* Ga2MgN4Sn (space group Pmm2): DFT (r2SCAN) (remark: doubtful) hole mass (harmonic mean over directions) 1.212 m_e
* CdILiTe (space group R3m): DFT-PBEsol hole mass (harmonic mean over directions) 0.271 m_e, shear modulus (Hill average) 8.53 GPa, Young's modulus (Hill average) 22.93 GPa, elastic constant C11 44.82 GPa, elastic constant C12 22.56 GPa
* GaS3Sb (space group R3c): DFT (LDA) hole mass (harmonic mean over directions) 0.450 m_e
* Cd3Mg2Se2Te4Zn (space group C2): MVS hole mass (harmonic mean over directions) 0.421 m_e
* AgF6Fr2Ga (space group Fm-3m): mTASK (remark: doubtful) hole mass (harmonic mean over directions) 2.644 m_e
* Hf2O6Ti (space group P-31m): WC hole mass (harmonic mean over directions) 0.811 m_e, shear modulus (Hill average) 114.6 GPa, Young's modulus (Hill average) 293.1 GPa, elastic constant C11 401.3 GPa, elastic constant C12 182.6 GPa
* AlPS2Se2 (space group C2): DFT-PBEsol (remark: doubtful) hole mass (harmonic mean over directions) 0.755 m_e
* Rb3Sc3Se5Te (space group Cm): DFT (LDA) hole mass (harmonic mean over directions) 0.356 m_e
* CuLi2PS4 (space group I-4): DFT-PBEsol hole mass (harmonic mean over directions) 1.145 m_e, shear modulus (Hill average) 19.43 GPa, Young's modulus (Hill average) 51.41 GPa, elastic constant C11 68.71 GPa, elastic constant C12 33.17 GPa
* LaLuNb2O8 (space group Cm): DFT (r2SCAN) hole mass (harmonic mean over directions) 3.029 m_e, highest zone-centre vibration of the computed cell 862.6 cm⁻¹, energy of mixing from LaNbO4 and LuNbO4 in the Cmc21 structure 10.70 meV/atom
* Be3Cd2Te7Zn2 (space group R3m): DFT-PBEsol hole mass (harmonic mean over directions) 0.339 m_e, shear modulus (Hill average) 23.98 GPa, Young's modulus (Hill average) 61.99 GPa, elastic constant C11 81.38 GPa, elastic constant C12 31.01 GPa
* Br2CsK (space group R-3m): DFT-PBEsol hole mass (harmonic mean over directions) 1.412 m_e, shear modulus (Hill average) 6.63 GPa, Young's modulus (Hill average) 17.12 GPa, elastic constant C11 21.40 GPa, elastic constant C12 7.69 GPa
* BaCaS2Se2Sr2 (space group P2/m): optB88-vdW hole mass (harmonic mean over directions) 0.461 m_e, energy of mixing from BaSr2CaSe4 and BaSr2CaS4 in the P2/m structure 23.25 meV/atom
* BBr2MgNaO3Zn (space group R3): DFT (r2SCAN) hole mass (harmonic mean over directions) 2.914 m_e
* Ac4I2N2SeTe (space group Cm): r²SCAN+D3(BJ) hole mass (harmonic mean over directions) 1.708 m_e, energy of mixing from Ac2NSeI and Ac2NTeI in the C2/m structure 11.35 meV/atom
* InPSr (space group P3m1): WC hole mass (harmonic mean over directions) 0.246 m_e